Computed values

Si substituting for Al at the Σ3 (112)[1-10] symmetric tilt grain boundary in L12 Al3Sc, 1.22 solute atoms per nm²; PBEsol + Landauer transport (remark: the same calculation in r2SCAN missed its lab check on pure metals' clean boundaries; may not be converged); solute-induced increase in specific grain boundary resistance -0.030 fΩ m²; Sharvin-corrected specific resistance 1.70 fΩ m²; ⟨R⟩, average electron reflection probability 49.0 %; Landauer conductance per unit cross-sectional area 0.2878 ×10¹⁵ S/m²